r²SCAN+rVV10 gives InBiSb2Ga2Te9 (Cm) (remark: doubtful: it includes the strain energy of another functional's geometry) a mixing energy relative to Bi2Sb2Ga2Te9 and In2Sb2Ga2Te9 in the C2/m structure of 15.30 meV per atom.